{"formula": "LaYCN2O2", "sg": "P3m1", "xc": "rSCAN", "remark": "doubtful: it includes the strain energy of another functional's geometry", "E_f [eV/atom]": -2.36}
{"formula": "BiSb3P4O4", "sg": "P1, triclinic", "xc": "r²SCAN+D4", "remark": "doubtful: it includes the strain energy of another functional's geometry", "E_f [eV/atom]": -0.86}
{"formula": "Mg2Mn2S3Se", "sg": "R3m, rhombohedral", "xc": "PET-OMat-S (machine-learned potential)", "remark": "not the ground state", "E_f [eV/atom]": -0.95}
{"formula": "ZrWS2Te2", "sg": "P3m1, trigonal", "xc": "r2SCAN", "remark": "doubtful: it includes the strain energy of another functional's geometry", "E_f [eV/atom]": -0.78}
{"formula": "HfCdZn4", "sg": "P4/mmm, tetragonal", "xc": "HSE06", "remark": "doubtful: it includes the strain energy of another functional's geometry", "E_f [eV/atom]": -0.04}
{"formula": "AuAsO4", "sg": "I-4, tetragonal", "xc": "WC", "remark": "doubtful: it includes the strain energy of another functional's geometry", "E_f [eV/atom]": -0.60}
{"formula": "Y2LaNi", "sg": "P4mm, tetragonal", "xc": "HSE06", "remark": "doubtful: it includes the strain energy of another functional's geometry", "E_f [eV/atom]": -0.09}
{"formula": "TiTaNbAl", "sg": "F-43m, cubic", "xc": "SOGGA", "E_f [eV/atom]": -0.14}
{"formula": "ZrNiGe", "sg": "P63mc, hexagonal", "xc": "PBEsol", "E_f [eV/atom]": -0.85}
{"formula": "In2Al3N5", "sg": "I-4m2, tetragonal", "xc": "LDA", "E_f [eV/atom]": -1.08}
{"formula": "Rb2AgInI4", "sg": "P2/m, monoclinic", "xc": "SCAN+rVV10", "E_f [eV/atom]": -1.13}
{"formula": "Al2NP", "sg": "P3m1, trigonal", "xc": "PET-MAD-S 1.6 (machine-learned potential)", "E_f [eV/atom]": -0.84}
{"formula": "Mo3WN2", "sg": "Pmm2, orthorhombic", "xc": "LAK", "remark": "doubtful: it includes the strain energy of another functional's geometry", "E_f [eV/atom]": -0.27}
{"formula": "GdNbO4", "sg": "P2/c", "xc": "r2SCAN", "E_f [eV/atom]": -3.41}
{"formula": "Ti4C3N", "sg": "P4/mmm", "xc": "MS0", "E_f [eV/atom]": -1.16}
{"formula": "SrIn2Ag3", "sg": "P6/mmm, hexagonal", "xc": "MACE-MPA-0 (machine-learned potential)", "E_f [eV/atom]": -0.24}
{"formula": "YLuPBiO8", "sg": "I-4m2, tetragonal", "xc": "LDA", "remark": "doubtful: it includes the strain energy of another functional's geometry", "E_f [eV/atom]": -2.73}
{"formula": "Ca5TeSe4", "sg": "Immm, orthorhombic", "xc": "r2SCAN", "E_f [eV/atom]": -2.23}
{"formula": "YInGe2O7", "sg": "C2", "xc": "SevenNet-0+D3(BJ) (machine-learned potential)", "E_f [eV/atom]": -2.22}
{"formula": "Sc2Zn2Sn", "sg": "Cmmm, orthorhombic", "xc": "PBEsol", "E_f [eV/atom]": -0.51}
{"formula": "Ga3AlInBi3Sb2", "sg": "P1, triclinic", "xc": "r²SCAN+SOC", "remark": "doubtful: it includes the strain energy of another functional's geometry", "E_f [eV/atom]": -0.09}
{"formula": "Cu2SiTeS2", "sg": "Cc, monoclinic", "xc": "r2SCAN", "E_f [eV/atom]": -0.34}
{"formula": "ZrPd5", "sg": "Cmmm, orthorhombic", "xc": "HSE06", "E_f [eV/atom]": -0.76}
{"formula": "Sr2PdPtGe6", "sg": "Amm2, orthorhombic", "xc": "OFR2", "remark": "doubtful: it includes the strain energy of another functional's geometry", "E_f [eV/atom]": -0.60}
{"formula": "Ga2GeSe", "sg": "I-42d, tetragonal", "xc": "MS-PBEl", "E_f [eV/atom]": -0.24}
{"formula": "LaAg2Au2In", "sg": "Imm2", "xc": "HSE06", "E_f [eV/atom]": -0.45}
{"formula": "SrY3Zn2", "sg": "P4/mmm, tetragonal", "xc": "WC", "remark": "doubtful: it includes the strain energy of another functional's geometry", "E_f [eV/atom]": -0.15}
{"formula": "Cd5Se4Te", "sg": "I4/m", "xc": "PBEsol", "E_f [eV/atom]": -0.42}
{"formula": "Li2CdF6", "sg": "Fm-3m, cubic", "xc": "HSE06", "E_f [eV/atom]": -1.48}
{"formula": "LiBa2NTe", "sg": "P4/mmm, tetragonal", "xc": "optB86b-vdW", "remark": "doubtful: it includes the strain energy of another functional's geometry", "E_f [eV/atom]": -1.05}
{"formula": "TiRhCu", "sg": "C2/c, monoclinic", "xc": "MACE-MPA-0 (machine-learned potential)", "E_f [eV/atom]": -0.47}
{"formula": "InGaAl4Te6", "sg": "Cm", "xc": "r²SCAN+D4", "E_f [eV/atom]": -0.44}